Simulation summary

Compound & Symmetry & Case & Functional & Remark & Substitution energy [eV] \\
\hline
InCoSb & F-43m & Ir substituting for Co, 1 in 8 & AM05 & doubtful: it includes the strain energy of another functional's geometry & -0.27 \\
orthorhombic Ga$_{13}$Mg$_3$ & Amm2 & zinc at the gallium position (site 3 of 7), 1 in 26 & r2SCAN+rVV10 & - & 0.04 \\
G-phase Al$_{12}$Mn & - & vanadium at the manganese position, 1 in 4 & HSE06 & doubtful: it includes the strain energy of another functional's geometry & -1.78 \\
ZnTi$_2$N MAX phase & - & molybdenum at the titanium position, 1 in 16 & SevenNet-0 (machine-learned potential) & - & 1.62 \\
chalcopyrite ZnSiP$_2$ & I$\bar{4}$2d & magnesium at the silicon position, 1 in 10 & r²SCAN & - & 1.75 \\
monoclinic BiSc$_4$S$_2$ & P2$_1$/m & lead at the bismuth position, 1 in 4 & HSE06 & - & 0.48 \\
trigonal HfY$_2$P$_3$ & P$\bar{3}$m1 & strontium at the yttrium position, 1 in 8 & GGA-PBEsol & - & 1.54 \\
Mn5Si3-type Zr$_5$Si$_3$ & - & cadmium at the silicon position, 1 in 12 & GGA-PBEsol & - & 2.60 \\
CdHg2Te3 & Pm & Zn substituting for Cd (site 1 of 2), 1 in 4 & HSE06 & - & 0.03 \\
trigonal FeZr$_6$Si$_2$ & P31m & zinc at the silicon position, 1 in 6 & r²SCAN & - & 1.56 \\
rhombohedral Bi$_2$AuK$_5$ & R$\bar{3}$m & cesium at the potassium position (next to 6 Bi and 8 K), 1 in 20 & HSE06 & - & 0.00 \\
InSb-IV & Cmcm & nickel at the indium position (site 1 of 2), 1 in 12 & HSE06 & - & 0.74 \\
KSnH & P-1 & In substituting for Sn, 1 in 12 & GGA-PBEsol & - & 0.67 \\
ZrNbSnS6 & P3m1 & Se substituting for S (site 5 of 6), 1 in 24 & HSE06+D3(BJ) & doubtful: it includes the strain energy of another functional's geometry & 0.35 \\
tetragonal RuCoSrGe$_2$ & I$\bar{4}$m2 & iridium at the cobalt position, 1 in 5 & GGA-PBEsol & - & -0.64 \\
HfFePd6 & P63/mmc & Au substituting for Pd (site 2 of 2), 1 in 24 & GGA-PBEsol & - & 0.20 \\